First-principles data

O vacancy with 2 added H near the a-SiO$_2$/a-InGaZnO$_4$ interface (model 2), 6.6 Å into the a-InGaZnO$_4$ from interface 1 / HISS (remark: one site in one model; the passivant doesn't stay bonded at the defect; includes a wider rearrangement of the stack; an unsure charge correction; not checked against measurements) / total binding energy with respect to 2 isolated H atoms (positive = stable), Fermi level at the a-InGaZnO$_4$ conduction band edge 7.01 eV
zincblende SiGe (F-43m, No. 216), W in an interstitial position (W$_{i}$), an ordered alloy, charge 0, atom: Ge with 4 Si at 2.38 to 2.45 Å and 1 W at 2.82 Å, 2.8 Å from the defect / HSE06 ΔSCF on r2SCAN geometries (remark: such values missed their lab check; one k-point can split like atoms by about 0.3 eV) / Ge 2p core-level shift (CLS) referenced to the ideal bulk crystal -0.05 eV
gaseous BH2(AsH3), name: (arsine)dihydridoboron / r2SCAN-D4//ωB97X-D3(BJ) (remark: not checked against measurements) / vertical detachment energy (VDE) of the structurally rearranged anion 3.15 eV
In-Zn-O in the amorphous phase (In:Zn at. ratio 2:1), In atom (bonded to 6 O; 3.93 Å from the defect) at interstitial H (charge +1; as a hydroxyl; nearest metals Zn at 2.4 Å, Zn at 2.5 Å, In at 2.6 Å, In at 2.7 Å and In at 2.9 Å) / LAK on r2SCAN geometries (remark: such values missed their lab check, which had only other elements; a learned potential made the glass) / nuclear quadrupole interaction constant C_Q(¹¹⁵In) -210 MHz
Ge–Si bond cleavage in GeH(GeH$_3$)$_2$-SiH$_3$ (a cluster model of SiGe) by OH⁻ in aqueous solution, 3 additional explicit water molecules, 1 M etchant, direct pathway without adduct formation / ωB97M-V/SMD//B3LYP-D4 (remark: this method missed its lab check; no saddle was found, so a constrained structure stands in for it) / electronic energy of the first transition state relative to the separated reactants (Ge-O forms and Ge-Si breaks) 56.3 kJ/mol
Rb + Ir system (two neutral atoms in free space), spin treatment: unrestricted, state: lowest found / scalar-relativistic PBE0 (remark: unlike r2SCAN's) / excess of α over β electrons at an interatomic distance of 2 Å 0.00
α-cristobalite SiO$_2$(101) surface with 4.9 single silanol groups per nm², surface O atom (bonded to Si, and to Hf of the adsorbate; 0.3 Å below the adsorbate-free surface's top heavy atom) beside the adsorbed product of the step O-Hf(C5H5)(NMe2)2* + HCOOH → O-Hf(C5H5)(NMe2)(O2CH)* + HNMe2 (earlier: HfCp(NMe2)3 binds at O-H and loses NMe2 as HNMe2), surface coverage 0.61 nm⁻² / HSE06 ΔSCF on r2SCAN+rVV10 geometries (remark: its lab check passed, but had no case like this; the product may have lower forms) / O 1s binding energy (referenced to the vacuum level of the adsorbate-free surface, calibrated to one measured line) 536.35 eV / ΔE$_B$(O 1s) relative to the substrate line -1.60 eV
HfZrO$_4$ (Pc, No. 7), Al replacing Hf adjacent to an O-site vacancy (Al$_{Hf}$–V$_{O}$), polar orthorhombic phase, Hf and Zr in alternate (001) planes, charge +2, spin 1/2, on the O site with 2 Hf and 2 Zr at a mean 2.19 Å, about C1 symmetry, nucleus: Zr with 7 O at 2.01 to 2.36 Å, 2.36 Å from the atom with the most spin / HSE06 / quadrupolar coupling constant of ⁹¹Zr -47.0 MHz / EFG asymmetry parameter η 0.49 / spin density integrated over the atom's Voronoi cell -0.006 electrons / s-orbital spin population in the atom's PAW sphere -0.001 electrons / d contribution to the site's PAW-sphere spin magnetisation -0.004 electrons
surface decomposition of CH$_2$NH* to CH$_2$N* + H* on the Si termination of TaSi$_2$(10-12) / harmonic transition-state theory on RPBE//rev-vdW-DF2 (remark: the surface itself rearranges) / log10(k$_f$/s⁻¹) at 200 °C 4.7 / log10(k$_f$/s⁻¹) at 300 °C 6.2 / log10(k$_f$/s⁻¹) at 400 °C 7.3 / lg(k$_{rev}$/s⁻¹) at 300 °C, site-normalised, unit coverages 4.2 / log10 of the fraction of gas-phase collisions with the surface that lead to reaction at 300 °C -2.0
monoclinic HfO$_2$, La replacing Hf (La$_{Hf}$), direction-averaged, q = -1, n$_{def}$ = 1e20 cm⁻³, carrier-phonon scattering not included / r2SCAN + T-matrix and Boltzmann transport (remark: this method missed its lab check on dopants that give free carriers; the host's anharmonic force constants fit less well than usual) / κ$_L$ (300 K, defect mass perturbation only) 12.9 W/(m K)
Pt (Fm-3m, No. 225), migration of the Cl interstitial / r2SCAN (remark: not checked against measurements; run without spin, though r2SCAN would give the crystal moments; the small cell strains the interstitial, raising its energy; the small cell strains the saddle, raising its energy) / classical energy barrier to three-dimensional migration (no ZPE) 1.01 eV / migration energy for three-dimensional diffusion including zero-point energy 0.98 eV
wurtzite CdS (P63mc), B on S's site / r2SCAN+rVV10 with HSE06 band edges (remark: a further charge may be stable) / highest stable charge q 3 e / lowest stable charge state q -1 e
AlN, C in an interstitial position (C$_{i}$), charge +4, C3v symmetry, local vibrational mode: the 2nd highest of 2, mostly of atoms other than the defect's C / HSE06 at r2SCAN's lattice / harmonic vibrational wavenumber 1000 cm^-1
gaseous CrOF2, name: difluorooxochromium / ωB97X-D3(BJ) / Hirshfeld partial charge on chromium 0.86 e / Hirshfeld partial charge on oxygen -0.28 e / Hirshfeld charge on each F atom -0.29 e / Hirshfeld spin population ρ$_{spin}$(Cr) 2.11 / Hirshfeld spin population ρ$_{spin}$(O) -0.22 / Hirshfeld N$_α$ − N$_β$ for each F atom 0.06
amorphous In-Ga-Zn-O (In:Ga:Zn = 3:1:2), Ga atom (bonded to 4 O; 3.42 Å from the defect) at an O vacancy holding two H (charge +2; as one H on metal and a hydroxyl; the missing O was bonded to 4 In; nearest metals In at 2.0 Å, In at 2.2 Å, In at 2.3 Å, In at 2.5 Å and Ga at 3.5 Å) / r2SCAN (remark: not checked against measurements; a learned potential made the glass; includes a lasting rearrangement of the glass; without the cell's charged background, about 0.2 eV higher per unit of positive charge; with the core hole its sign may differ) / initial-state chemical shift of the Ga 1s binding energy from its mean in the defect-free film 0.21 eV / defect-induced initial-state shift in the Ga 1s binding energy of the same atom 0.28 eV
amorphous InGaZnO4 with 6.9 OH per nm², band of the bend of OH bonded to In and Zn (mixed with the bend of OH bonded to two Zn; the lower in wavenumber of 2 such; one mode per cell), 1.2 nm² cell / rev-vdW-DF2 (remark: not checked against measurements; one small patch, and a learned potential made the glass) / IR intensity per cell with the field normal to the surface 40 km/mol
amorphous In-Ga-Zn-O (In:Ga:Zn = 1:1:4), Zn atom (bonded to 4 O; 3.28 Å from the defect) at an O vacancy (charge 0; the missing O was bonded to 1 In, 1 Ga and 1 Zn; nearest metals In at 1.9 Å, Zn at 2.0 Å, Ga at 2.0 Å, Zn at 3.2 Å and Zn at 3.3 Å) / r2SCAN (remark: such values missed their lab check; a learned potential made the glass; it may ionize in a larger cell; the sign means little, as η is near 1) / ⁶⁷Zn quadrupolar coupling constant C_Q 15.5 MHz / EFG asymmetry parameter η 0.94
Mo in place of one Sc atom 0.2 Å below the Al/Sc-terminated Al3Sc(111) surface / BEEF-vdW on rescaled rev-vdW-DF2 geometries (remark: the same calculation in rev-vdW-DF2 missed its lab check on pure metals) / substitution energy of Mo for Sc relative to bulk Mo and bulk Sc 0.58 eV / segregation energy relative to the equivalent site 4.9 Å below the surface (negative if this site is favored) -0.72 eV
fcc Ir(111) roughened by a two-layer-high mound of about one monolayer of its own atoms, surface cell area 102 Å² / LAK + Boltzmann transport (remark: the same calculation in r2SCAN missed its lab check) / diffuse scattering fraction 1 - p (0 for specular scattering) 0.912 / thickness-normalised excess resistivity Δρ·d for one surface of a thick film 5.40 μΩ cm nm
*Ti(NH$_3$)I$_4$ → *Ti(NH$_2$)I$_4$ + *H on the N/Ti-terminated TiN(100) facet / rev-vdW-DF2 (remark: this method puts whole depositions too far uphill) / Δ$_r$E for separately adsorbed species 0.78 eV
the reaction CCHO* → HCO* + C* on Ru(0001) / rev-vdW-DF2 (remark: not checked against measurements) / Δ$_r$E for separately adsorbed species -0.06 eV
α-Bi$_2$Te$_3$, Cr in an interstitial position (Cr$_{i}$) / r2SCAN+rVV10 with HSE06 band edges (remark: a lower state may be missing; such peaks were too low in GaN; this method missed its lab check on levels) / photoluminescence peak energy for radiative recombination of a valence-band hole with the defect in charge state +1 0.32 eV
interstitial C at the coincidence interface of tetragonal MoSi2(110) with β-Si3N4(0001), one solute atom per 0.53 nm², matched at 3:1 surface cells, rotated by 29.9°, Si3N4 strained by 3.1% and 2.8% / RPBE (remark: the same calculation in r2SCAN missed its lab check; an idealized interface, with no sites tried inside the Si3N4; the fracture surfaces are metastable) / Rice-Wang change in work of separation per solute atom, solute on the MoSi$_2$ fracture surface (negative if embrittling) 0.75 eV
amorphous Si3N4 with 4.3 NH2 and 4.3 NH per nm², etch step (*N)3SiF + HF(g) → (*N)2SiF2 + *NH (HF breaking the Si-N back bond), at the Si that starts bonded to F at 1.60, N at 1.73, N at 1.76 and N at 1.78 Å, whose 1.78 Å bond breaks, 1.16 nm² cell / r2SCAN+rVV10 (remark: one patch of a glass that a learned potential made; one site of one small amorphous model; the surface is metastable, as it has a lower form) / Si-F distance at the transition state (a bond that the reaction forms) 2.23 Å / N-H distance at the transition state (a bond that the reaction forms) 1.23 Å / scissile F–H bond length in the transition structure 1.19 Å / scissile Si–N bond length in the transition structure 1.92 Å / lower limit for the imaginary reaction-coordinate frequency of the activated complex 498 cm^-1
monoclinic Hf$_{0.5}$Zr$_{0.5}$O$_2$, space group P21/c, doped with barium (6.25% of cation sites) and containing 3.12% compensating oxygen vacancies, in-plane lattice fixed to the polar phase's (111) plane at -2% biaxial strain, most stable orientation of this phase, one Hf$_{15}$Zr$_{15}$Ba$_2$O$_{62}$ special quasirandom structure / r2SCAN+rVV10 (remark: not checked against measurements) / theoretical band gap (counting any defect levels) 4.20 eV
an isolated pair of neutral Cr and Sb atoms, lowest electronic state found, classical scattering by the repulsive part of the potential, by centre-of-mass energy / scalar-relativistic ωB97M-V (remark: not checked against measurements) / MTCS at 100 eV 4.62 Å² / MTCS at 300 eV 2.83 Å² / MTCS at 1000 eV 1.46 Å² / MTCS at 3000 eV 0.766 Å²
gaseous Ca(O2CH)⁻, singlet, anion of: (formato)calcium / ωB97X-D3(BJ) / Hirshfeld partial charge on calcium -0.42 e / Hirshfeld charge on the formato ligand -0.57 e
uncovered Si(100)-p(2×2) with buckled surface dimers, reaction HfCp(NMe2)3 → Hf(C5H5)(NMe2)2* + NMe2* (dissociative adsorption), surface cell area 1.18 nm² / rev-vdW-DF2//r2SCAN+rVV10 (remark: r2SCAN+rVV10 missed its lab check on barriers; a barrierless path may exist; a higher saddle may lie on the way; a lower path may exist; the saddle covers only a later part of the step) / activation barrier from the start of the path 0.13 eV / energy of the transition state above the separated reactants -1.96 eV / reverse activation barrier E$_a$(rev) 0.62 eV / effective energy barrier (largest climb from any state to any later state on the path) 0.13 eV
wurtzite ZnO with Na on 4.17% of the cation sites and Al on 4.17% of the cation sites, stress-free, one quasi-random Zn44Na2Al2O48 cell / HSE06 (remark: not checked against measurements) / a 3.253 Å / c lattice parameter 5.224 Å
reaction MoH2Cp2* → MoH2(cyclo[CCHCHCHCH])(Cp)* + H* on Mo(110) precovered with 4.6 H per nm², 1.75 nm² surface supercell / harmonic transition-state theory on r2SCAN+rVV10//rev-vdW-DF2 (remark: the same calculation in rev-vdW-DF2 missed its lab check on clean surfaces' barriers; may be too fast, as any rise to the separated fragments isn't counted) / log10(k$_f$/s⁻¹) at 200 °C 4.6 / log10(k$_f$/s⁻¹) at 300 °C 6.1 / log10(k$_f$/s⁻¹) at 400 °C 7.2 / log10 of the probability of reaction per impinging gas molecule at 300 °C, provided the layer does not block it 0.0
In-Ga-O in the amorphous phase (In:Ga at. ratio 1:1), In atom (bonded to 5 O at 2.07 to 2.23 Å) (the lower in coupling of 2 such), non-defective cell, melt-quench realization 3 / r2SCAN (remark: such values missed their lab check, which had only other elements; a learned potential made the glass) / nuclear quadrupole interaction constant C_Q(¹¹⁵In) -252 MHz / EFG asymmetry parameter η 0.33
reaction Ni(acac)2* → Ni(acac)* + acac* on Si-terminated NiSi2(111), acac: acetylacetonate / harmonic transition-state theory on rev-vdW-DF2 (remark: this method missed its lab check on barriers; no saddle, and the path may rise further) / log10(k$_f$/s⁻¹) at 200 °C 9.5 / log10(k$_f$/s⁻¹) at 300 °C 9.7 / log10(k$_f$/s⁻¹) at 400 °C 9.9 / lg(k$_{rev}$/s⁻¹) at 300 °C, site-normalised, unit coverages -5.0 / log10 of the fraction of gas-phase collisions with the surface that lead to reaction at 300 °C 0.0